Calculated properties

With HSE06 on r²SCAN+rVV10 geometries, we obtain for PbTiO3 (perovskite) ((001) film at 0% biaxial strain, space group Amm2) (remark: not checked against measurements) a theoretical band gap Eg of 3.12 eV.

With r²SCAN+rVV10, we obtain for an unsupported (001) nanosheet comprising 6 cationic layers of orthorhombic Pca21-ZrO2 (c as the polar axis, negative surface decorated with H⁺ and positive surface with OH⁻, 2 of each per 1×2 cell of area 53 Å²) (remark: not checked against measurements) a mean cation Bader charge QB in cation layer 1 from the positively polarised surface of 2.63 e, a mean cation Bader charge QB in cation layer 2 from the positively polarised surface of 2.67 e, a mean cation Bader charge QB in cation layer 3 from the positively polarised surface of 2.68 e, a mean cation Bader charge QB in cation layer 4 from the positively polarised surface of 2.68 e, a mean cation Bader charge QB in cation layer 5 from the positively polarised surface of 2.68 e and a mean cation Bader charge QB in cation layer 6 from the positively polarised surface of 2.63 e.

With HSE06 on r²SCAN geometries, we obtain for a Zn atom (bonded to 4 O at 1.93 to 2.03 Å) in a-Ga-Zn-O (cation ratio Ga:Zn = 1:1) (quenched, defect-free, sample ID 1) (remark: such values missed their lab check; a learned potential made the glass) a ⁶⁷Zn quadrupolar coupling constant C_Q of -11.2 MHz.

Calculations on Cu interstitial in a-Si4O5N2 (+1 charge state, Fermi level at the middle of the gap, averaged over supercells using the most stable site in each) with HSE06 on r²SCAN geometries (remark: not checked against measurements; a learned potential made the glass) yield a dissolution energy with respect to a free Cu atom of -2.07 eV.

Calculations on a boron interstitial in zinc-blende Si0.5Ge0.5 [F-43m] (an ordered alloy, charge 0, spin 1/2, about Cs symmetry, nucleus: Si with 4 Ge at 2.37 to 2.40 Å, 5.5 Å from the atom with the most spin, mean of 2 alike) with r²SCAN on HSE06 geometries (remark: this charge is never the stable one) yield a net spin within the atom's Voronoi cell of 0.015 electrons.

Calculations on a C atom (in C2F3O2; bonded to 2 O and C) of the adsorbed product of the step OH* + CF3COOH → O2CCF3* + H2O on amorphous SiO2 with a surface OH density of 4.1 nm⁻² (coverage = 0.69/nm2) with r²SCAN ΔSCF on r²SCAN+rVV10 geometries (remark: not checked against measurements; one small patch, and a learned potential made the glass; the surface is metastable, as it has a lower form; the product may have lower forms; less sure, as electrons probably drifted into a level that the hole pulls down) yield a C 1s core-level shift with respect to C bound to 2 O and another C in gaseous CF3COOH of -0.56 eV and a relaxation contribution to the C 1s chemical shift, referenced to carbon bonded to 2 O and one C in the free CF3COOH molecule of -1.17 eV.

Calculations on aqueous H2O2 oxidation of the Ge–H bond in the SiGe model cluster GeH2(SiH3)–H (+3 explicit H2O, 1 M etchant, 1-step oxidation) with B3LYP-D4/C-PCM (remark: this method missed its lab check; B3LYP-D4 and ωB97M-V disagree, so the saddle may be misplaced; ωB97M-V's barriers for Ge and SiGe are far above those from measured etch rates) yield a free energy rise between the two structures that determine the ωB97M-V barrier (25 °C) of 121.4 kJ mol⁻¹.

Calculations on the reaction MoO(OH)* → MoO* + OH* on Mo/N-terminated β-Mo2N(001) with rev-vdW-DF2 yield a TS Mo···O distance (bond cleavage) of 3.11 Å, a magnitude of the imaginary frequency at the transition state in the rigid-slab approximation of 158 cm^-1, a net Bader charge of the adsorbate at the transition state of -0.96 e and an E_ZPE(TS) − E_ZPE(IS) of -0.01 eV.

With PBE0-D3(BJ), we obtain for gaseous Mo(tBu)F5 an interatomic distance between the central molybdenum atom and the carbon atom of the ligand of 2.198 Å, a shortest Mo-F distance, centre to ligand of 1.834 Å, a d_max(Mo-F), center to ligand of 1.857 Å, an IAO charge on the central Mo of 2.13 e and a net Bader charge on the Mo center of 2.88 e.

With CCSD(T)//ωB97X-D3(BJ), we obtain for the dissociation of SnCl(OH)3 into Sn(OH)3 and Cl in the gas phase (remark: not checked against measurements) a BDE at 0 K of 3.79 eV.

Calculations on the band of the antisymmetric deformation of NH3 bonded to Ga (mixed with the scissor of NH2 bonded to Ga; 6 modes per cell) on GaN(0001) with 0.75 ML NH2 and 0.25 ML NH3 on the top-layer Ga atoms (lateral cell size 1.0 nm²) with DFT-PBEsol (remark: the slab has an unscreened polarization field) yield a harmonic band position averaged over modes with intensities as weights of 1598 cm^-1.

Calculations on a C atom (bonded to 3 H and N; one of 6 alike) of intact adsorbed Al(NMe2)3 on bare Si(100), with buckled dimers (p(2×2)) (coverage 0.85 per nm²) with r²SCAN ΔSCF on r²SCAN+rVV10 geometries (remark: not checked against measurements) yield a C 1s binding energy shift relative to C bonded to 3 H and N in gas-phase Al(NMe2)3 of -0.19 eV, an initial-state part of the C 1s shift (relative to C bonded to 3 H and N in gaseous Al(NMe2)3) of 1.68 eV and a final-state (screening) part of the C 1s shift (relative to C bonded to 3 H and N in gaseous Al(NMe2)3) of -1.87 eV.

With B2GP-PLYP-D3(BJ)//ωB97X-D3(BJ), we obtain for the gas-phase ion-pair formation e⁻ + SnMe3 → SnMe2⁺ + CH3⁻ + e⁻ (remark: not checked against measurements) an Eth (thermochemical, 0 K) of 9.29 eV.

Calculations on gaseous SbI3⁻ (doublet, anion of: antimony triiodide) with ωB97X-D3(BJ) yield an E_ZPE of 0.036 eV.

Calculations on an H atom (neighbours Ga at 1.53 Å (which has 3 O); nearest O at 2.35 and 2.49 Å) at interstitial H (charge -1; as H on metal; nearest metals Ga at 1.5 Å, Ga at 2.5 Å, Zn at 2.8 Å, Ga at 3.3 Å and Ga at 3.4 Å) in underdense amorphous InGaZnO4 of density 5.53 g/cm³ with LAK on r²SCAN geometries (remark: such values missed their lab check, which had only other elements; a learned potential made the glass; usually not the lowest form at this charge; includes a lasting rearrangement of the glass) yield a ²H quadrupolar coupling constant (C_Q) of 0.087 MHz and a quadrupolar asymmetry parameter ηQ of 0.11.

Calculations on Ru(cyclo[CCHCHCHCH])Cp adsorbed on Ru(10-15) with rev-vdW-DF2 yield a minimum Ru(ads)-Ru(surf) bond distance of 2.52 Å, a shortest C–Ru bond length between adsorbate and surface of 2.14 Å, a length of the longest C-C bond within the adsorbed species of 1.49 Å and a d_max(Ru-C) within the adsorbate of 2.49 Å.

Calculations on w-Ga0.75Sc0.25N:Y with Y at 2.08% of cation sites (cell and ions relaxed to zero stress, one Ga35Sc12YN48 SQS cell, single ferroelectric domain) with DFT-r2SCAN (remark: not checked against measurements) yield a piezoelectric stress coefficient e33 of 1.51 C m⁻², a piezoelectric stress coefficient e31 of -0.50 C m⁻², a piezoelectric stress coefficient e15 of -0.27 C m⁻² and a clamped-film piezoelectric coefficient e31,f of -1.18 C m⁻².

Calculations on an Ab Bc-stacked BN bilayer at 0° twist (biaxial strain of +2%, stacking sequence read from the bottom up, capital letters denote anions) with rev-vdW-DF2 with spin-orbit coupling (remark: not checked against measurements) yield a valence-band maximum (VBM) at K vs. vacuum above the slab of -5.964 eV, a layer-resolved VBM weight (layer 1, numbered bottom to top) of 100 %, a layer-resolved VBM weight (layer 2, numbered bottom to top) of 0.00 %, a conduction band minimum at M relative to the top vacuum level of -1.632 eV, a layer 1 character of the conduction-band minimum (bottom layer = 1) of 35 % and a layer 2 character of the conduction-band minimum (bottom layer = 1) of 65 %.

With DFT-r2SCAN, we obtain for a Ga atom (with a share of the trapped electrons; neighbours O at 1.83, 1.86 and 1.92 Å; nearest metal Ga at 2.40 Å; 1.61 Å from the defect) at an O vacancy holding one H (charge -1; as H on metal; the missing O was bonded to 3 Ga; nearest metals Ga at 1.6 Å, Ga at 1.8 Å, Ga at 2.1 Å, Ga at 3.4 Å and Ga at 3.6 Å) in amorphous In-Ga-Zn oxide (In:Ga:Zn = 1:3:2) (remark: a learned potential made the glass; metals trap two of the electrons, and in HSE06 such forms are almost never as stable as charge +1) a change in atomic-sphere s occupancy Δns (same atom, with the defect minus without) of 0.09.

With r²SCAN+rVV10//rev-vdW-DF2, we obtain for an adlayer of OH on Ru/Si-terminated CsCl-type RuSi(110) (0.97 nm² cell) (remark: not checked against measurements; at best metastable in rev-vdW-DF2; lies above a mixture of thinner and denser layers in rev-vdW-DF2) an average formation energy per adsorbate with respect to H2O and H2 gases, 12.3 adsorbates/nm² of -0.40 eV.

With DFT (LDA), we obtain for oxygen-deficient antipolar Pbca HfO2 with cation fractions of 6.25% La and 6.25% Y compensated by vacancies at 3.12% of the oxygen positions (fully relaxed, single Hf28La2Y2O62 SQS) (remark: not checked against measurements) a smallest of the three pseudocubic lattice parameters of 5.004 Å, a length of the middle pseudocubic axis of 5.079 Å and a longest pseudocubic lattice constant of 5.216 Å.

Calculations on Sm-substituted m-phase HfO2 (P21/c) with a Sm cation fraction of 12.5% and a compensating O-vacancy fraction of 3.12% (fully relaxed, single Hf28Sm4O62 SQS) with DFT-r2SCAN (remark: not checked against measurements) yield an energy above the polar orthorhombic phase (Pca2_1) of -29.0 meV per formula unit.

With ωB97M-V//ωB97X-D3(BJ), we obtain for gaseous MnI(CO)3 (name: tricarbonyliodomanganese) (remark: a ground state's spin is unsure) a ground state multiplicity M of 1.

With HSE06 ΔSCF on r²SCAN geometries, we obtain for a native germanium interstitial in diamond-cubic germanium [Fd-3m] (at the measured lattice, charge 0, atom: Ge with 7 Ge at 2.43 to 3.02 Å, part of the defect) (remark: such values missed their lab check; one k-point can split like atoms by about 0.3 eV) a Ge 2p XPS chemical shift relative to the defect-free host of -0.27 eV.